Computed values

Formula; System; Theory; Remark; Result
Mo5Si3 thermal ALD with alternating MoF6 and SiH4 pulses, MoF6 first, on Si-terminated Mo5Si3(110); doses: 10 Pa for 2 s then 100 Pa for 10 s, with 5 s purges; a mean-field microkinetic model on RPBE//rev-vdW-DF2 (worse than guessing on published processes); "this model missed its lab check; some by-products' volatility is assumed; saturation is unsure, as dense layers rebuild the surface; self-limited growth, off the film's composition; the amount may depend on the film's assumed reach"; "net GPC (Mo, 400 °C) 3.2 atoms/nm²; net GPC (Si, 400 °C) 6.5 atoms/nm²"
thermal ALD of Mo on Mo(110) from MoO2Br2, then H2O; doses: 10 Pa for 2 s then 100 Pa for 10 s, with 5 s purges; a mean-field microkinetic model on RPBE//rev-vdW-DF2 (worse than guessing on published processes); "this model missed its lab check; saturation is unsure, as dense layers rebuild the surface; no growth of Mo, with solid MoO2 favoured; that may be false, as this functional puts deposition too far uphill"; net GPC (Mo, 200 °C) 0.00 atoms/nm²
thermal atomic layer deposition of MoSi2 from Mo(PF3)6 followed by SiH3N(CH3)2 on the Mo/Si-terminated (110) surface of tetragonal MoSi2; doses: 10 Pa for 2 s then 100 Pa for 10 s, with 5 s purges; a mean-field microkinetic model on optB88-vdW//rev-vdW-DF2 (worse than guessing on published processes); "this model missed its lab check; no growth of MoSi2, with solid C favoured; that may be false, as this functional puts deposition too far uphill"; "net GPC (Mo, 200 °C) 0.00 atoms/nm²; net GPC (Si, 200 °C) 0.00 atoms/nm²; net GPC (Mo, 300 °C) 0.00 atoms/nm²; net GPC (Si, 300 °C) 0.00 atoms/nm²; net GPC (Mo, 400 °C) 0.00 atoms/nm²; net GPC (Si, 400 °C) 0.00 atoms/nm²"
thermal ALD process for Mo2N with a MoI4 dose, then a N2H4 dose, on Mo/N-terminated β-Mo2N(001); doses: 10 Pa for 2 s then 100 Pa for 10 s, with 5 s purges; a mean-field microkinetic model on RPBE//rev-vdW-DF2 (worse than guessing on published processes); "this model missed its lab check; the model lacks some of a nitride's states, so a lack of growth may be false; growth from the precursor alone may be false; saturation is unsure, as dense layers rebuild the surface; self-limited growth, off the film's composition"; "net GPC (Mo, 300 °C) 3.1 atoms/nm²; net GPC (N, 300 °C) 3.1 atoms/nm²"